Computed values

AM05 run on MnPd2PtO6 (Cmmm) (remark: doubtful: it includes the strain energy of another functional's geometry) finished: energy of mixing from MnPt3O6 and MnPd3O6 in the Cmmm structure = 6.632 meV/atom